Within DFT (r2SCAN), Ba3HfTa4O15 (Pc) is found to have a calculated band-gap energy of 2.9 eV.